formula; space group; case; theory; remark; ΔE_sub [eV]
tetragonal Sc2NbSi2; #127; W replacing Nb (W_Nb), on 1 of 6 sublattice sites; DFT-PBEsol; -; 0.5
FePt2Ni; P4mm; Al substituting for Fe, 1 in 8; DFT-r2SCAN; -; -1.4
orthorhombic RbPS3; #71; As replacing P (As_P), on 1 of 8 sublattice sites; DFT (LDA); doubtful: it includes the strain energy of another functional's geometry; 1.2
hexagonal CaNi3Si2; #191; Zr replacing Ca (Zr_Ca), on 1 of 6 sublattice sites; DFT (LDA); doubtful: it includes the strain energy of another functional's geometry; -0.3
LaRh6Ge3As; P-6m2; Bi substituting for Ge, 1 in 9; DFT-r2SCAN; -; 1.8
monoclinic AgCrTeF2; #10; S replacing F (S_F), on 1 of 12 sublattice sites; DFT-r2SCAN; -; 3.7
Cd2SnO4; Pbam; Zr substituting for Cd, 1 in 8; r2SCAN+D3(BJ)-ATM; -; -3.6
monoclinic Y2IrSi; #5; Pt replacing Ir (Pt_Ir), on 1 of 7 sublattice sites; r2SCAN+SOC; doubtful: it includes the strain energy of another functional's geometry; -0.7
tetragonal Ba2Pd4Sn3Bi; #115; Mg replacing Sn (Mg_Sn) (4-fold site), on 1 of 9 sublattice sites; DFT-HSE06; -; 0.0
rhombohedral ordered Sn0.5Si0.5C; #160; Bi replacing Sn (Bi_Sn), on 1 of 7 sublattice sites; PET-OMat-S (machine-learned potential); -; 1.8
monoclinic Ga5AlNP5; #6; Zn replacing Ga (Zn_Ga) (site 4 of 5), on 1 of 10 sublattice sites; DFT-r2SCAN; -; 1.1
Fe4NiAl5; P4/mmm; Pt substituting for Ni, 1 in 4; DFT-r2SCAN; doubtful; -2.4
trigonal ordered Hf0.6Zr0.4S1.8Se0.2; #156; Cl replacing S (Cl_S) (site 7 of 9), on 1 of 27 sublattice sites; rVV10; -; -0.1
1T-HfTe2; P-3m1; I substituting for Te, 1 in 18; DFT (LDA); doubtful: it includes the strain energy of another functional's geometry; -0.6
tetragonal ZrCuGe2; #129; Ag replacing Cu (Ag_Cu), on 1 of 8 sublattice sites; DFT-r2SCAN; -; 0.8
HgTeSe2; -; S replacing Se (S_Se) in a sheet, on 1 of 24 sublattice sites; SevenNet-0 (machine-learned potential); doubtful: it relaxed to a cell whose proportions differ from the given one's by over 8%; 0.2